the gas-phase dissociative ionization e⁻ + SiHCl → SiCl⁺ + H + 2 e⁻; PBE0-D3(BJ)//ωB97X-D3(BJ) (remark: not checked against measurements); thermodynamic threshold (T = 0 K): 10.39 eV